DFT results

[RPBE ΔSCF on r2SCAN+rVV10 geometries] adsorbate-free Ir (111) facet, surface Ir atom (bonded to 9 Ir, and to O of the adsorbate; 0.1 Å above the adsorbate-free surface's top heavy atom) beside intact adsorbed HCOOH, coverage 0.98 × 10¹⁴ cm⁻²: Ir 4f7/2 core-level binding energy relative to EF (calibrated against one experimental peak) = 60.67 eV, ΔEB(Ir 4f7/2) relative to the substrate line = -0.14 eV